DFT results

compound; symmetry; case; method; remark; result
β-gallium(III) oxide; C2/m; arsenic substituting for oxygen, at the O site with 3 Ga neighbors (average distance 1.91 Å), spin moment 0 μB in the +1 charge state and 1 μB in the 0 charge state, with the +1 charge state in a metastable structure; DD-r²SCAN; "a lower electronic state was found; one charge is never the lowest (negative U); one vibration describes it poorly; from an extrapolated curve; such values missed their lab check"; Huang–Rhys factor in charge state 0, starting from the geometry of charge state +1 57
polar orthorhombic (Pca21) ZrO2 with Sc on 6.25% of the cation sites and compensating vacancies on 1.56% of the O sites; -; (111) film at -2% biaxial strain, one quasi-random Zr30Sc2O63 cell; r²SCAN+rVV10; -; "mean Bader net atomic charge on scandium 2.11 e; mean Bader net atomic charge on zirconium 2.68 e; mean Bader net atomic charge on oxygen -1.34 e"
wurtzite gallium(III) nitride; -; manganese substituting for gallium, total magnetic moment 2 μB for q = +2 and 3 μB for q = +1; DFT-HSE06; such values missed their lab check; emission linewidth at 0 K for electron capture by the +2 charge state 0.52 eV
amorphous InGaZnO4 with an OH coverage of 6.9 nm⁻²; -; etch step *Ga + *OH + HCl(g) → *Ga-Cl + H2O(g) (HCl turning OH into H2O, with its Cl going to Ga), 1.16 nm² slab cell; HSE06-D3(BJ)//r²SCAN+rVV10; "not checked against measurements; no saddle was found; one patch of a glass that a learned potential made; the barrier from the intact adsorbed state is unknown; the surface is metastable, as it has a lower form"; overall activation barrier including product desorption (maximum energy increase from any state to a subsequent one) 0.55 eV
H-transfer step from adsorbed CH2NC(CH3)NC to the Ru(10-15) surface, CH2NC(CH3)NC* → CHNC(CH3)NC* + H*; -; -; r²SCAN+rVV10//rev-vdW-DF2; not checked against measurements; energy change of the surface reaction, each species adsorbed on its own -0.29 eV
cubic indium(III) phosphide; F-43m; missing phosphorus atom, total magnetic moment 0 μB for q = +3 and 1 μB for q = +2; DFT-r2SCAN; "one charge is never the lowest (negative U); such energies were too low in their lab check"; "vertical luminescence energy for conduction-band electron capture, initial defect charge +3 0.46 eV; vertical excitation energy from the VBM to the defect level, initial charge state +3 0.58 eV"
clean Si(001)-(2×1) surface; -; "band of the bend of SiH bonded to C and two Si (mixed with the skeletal bend at C bonded to four Si; C-Si stretch of SiH2 bonded to C and Si; the highest in wavenumber of 3 such; one mode per cell) at the reacting site after the step Si2H6(g) → Si2H5* + H* (at the two atoms of one dimer (bare Si and bare C)), 2.4 nm² per periodic cell"; DFT-PBEsol; "not checked against measurements; the product may have lower forms"; out-of-plane IR intensity per cell 12 km/mol
cubic molybdenum; Im-3m; migration of the Ni_Mo–v_Mo pair, path: the lowest for long-range travel; RPBE; the same calculation in PBEsol missed its lab check; "ΔVm (> 0 if the migration barrier rises under compression) -0.4 Å³; minimum ∂Em/∂ε_biax over orientations, (110) plane, tensile strain positive -39 meV/%; rate of change of the diffusion barrier with equibiaxial tensile strain in the (110) plane, highest value over orientations 38 meV/%; smallest signed change in migration barrier per unit tensile strain over all orientations, uniaxial stress along [100] -14 meV/%; (∂Em/∂ε)_max over orientations, uniaxial stress along [100], tension positive 11 meV/%"
CH3NCH2 adsorbed on N-terminated ε-TaN(10-11); -; -; r²SCAN+rVV10//rev-vdW-DF2; the same calculation in rev-vdW-DF2 missed its lab check on binding energies; "harmonic ΔG_ads at 200 °C, 10 Pa -2.21 eV; harmonic ΔG_ads at 300 °C, 10 Pa -1.94 eV; harmonic ΔG_ads at 400 °C, 10 Pa -1.66 eV"
a-Si3N4 with 4.3 NH2/nm² and 4.3 NH/nm²; -; "reaction N-H* + Ru(EtCp)(dmpd) → N-Ru(dmpd)* + EtCpH (Ru(EtCp)(dmpd) = (2,4-dimethylpentadienyl)(ethylcyclopentadienyl)ruthenium) at a full inhibitor layer of butanal (bound by butanal → C4H8O*; 0.9 per nm²), in-plane cell area 1.16 nm²"; r²SCAN+rVV10; "one patch of a glass that a learned potential made; the slab has a lower form"; "Bader charge on the reacting N atom in the transition state -1.61 e; Bader charge on the reacting H atom in the transition state 0.29 e; Bader charge on the reacting Ru atom in the transition state 0.88 e; Bader charge on the reacting C atom in the transition state -0.16 e"
R3m-phase InGaZnO4 doped on the Ga site at Sn/(Sn + Ga) = 11.1 at.% (1.4×10²¹ Sn atoms/cm³); -; Ga and Zn ordered into separate layers, periodic impurities in the neutral charge state, lattice vectors from r2SCAN before doping, SOC off; TASK on r²SCAN geometries; the same calculation in HSE06 missed its lab check; "calculated energy gap change of the dopant-free host with an equal number of excess electrons in a homogeneous neutralizing background -0.034 eV; blue shift of the absorption edge of the undoped host at the same electron concentration in jellium 1.243 eV; optical mass of the pristine host at the same free-electron density with compensating jellium 0.473 m0; Drude plasma frequency of the pristine host with the same electron concentration and a uniform compensating background 1.99 eV"
glassy SiO2 of low density; -; one HF molecule; transition-state theory on rev-vdW-DF2 on r²SCAN+rVV10 geometries; "not checked against measurements; the glass is a bond-switching model; uncertain by an order of magnitude or more; a real film may be far more permeable; in some cells one of the path's saddles is unconfirmed, so the barrier may be too low, or a lower path may be missing"; "log₁₀[P/(mol m⁻¹ s⁻¹ Pa⁻¹)] for the dilute gas at 200 °C, 5-cell median -12.9; log₁₀[P/(mol m⁻¹ s⁻¹ Pa⁻¹)] for the dilute gas at 400 °C, 5-cell median -13.2; log₁₀[P/(mol m⁻¹ s⁻¹ Pa⁻¹)] for the dilute gas at 900 °C, 5-cell median -13.4"
cubic cobalt disilicide; Fm-3m; unsupported Ø 1.2 nm nanowire with [100] axial orientation, made, 48-atom Co16Si32 repeat unit; PBEsol on rescaled r²SCAN geometries; "functionals differ widely on its moments; its moments gain little, and may vanish with more k-points"; density of states at the Fermi level 0.384 states/(eV atom)
AlHMe2 adsorbed on bare NiAl(110); -; molecular adsorbate, areal density 1.08 nm⁻²; vdW-DF2; partly dissociated, with a bond stretched by over 18%; shortest bond from adsorbate H to surface Ni 1.59 Å
HF-mediated splitting of the Hf–O bond in the Hf(OH)3-OSi(OH)3 cluster model of hafnium silicate in aqueous media; -; 1 M etchant, 3 more waters treated explicitly, bond from the metal to the incoming group forms first; ωB97M-V/SMD//B3LYP-D4; "this method missed its lab check; the metal has fewer neighbors than in many solids, so may react far more easily than its film; the metal may hold too few waters; ωB97M-V's barriers on metals are below measured ones; forms with a further bridge, which can be much lower, were left out"; "in vacuo electronic energy contribution to the free energy of activation at 25 °C 113.3 kJ/mol; solvation contribution to the Gibbs free energy of activation (implicit solvent, 25 °C) -43.8 kJ/mol; zero-point energy contribution to the Gibbs free energy of activation at 25 °C -5.7 kJ/mol; thermal contribution to the activation enthalpy (excluding zero-point energy) at 25 °C -2.0 kJ/mol; entropy term (-TΔS) of the free energy barrier at 25 °C 2.6 kJ/mol"
the aqueous cleavage of the Si-Sn bond of SiH3-SnH3 (a cluster model of SiGeSn) by HF2⁻; -; 3 further explicit waters, etchant at 1 mol/L, associative path; DLPNO-CCSD(T)/CBS//B3LYP-D4 plus ωB97M-V/SMD solvation; "this method missed its lab check; no saddle was found, so a constrained structure stands in for it"; Gibbs free energy of TS2 (Si–Sn bond cleavage) relative to the separated reactants at 25 °C 47.4 kJ/mol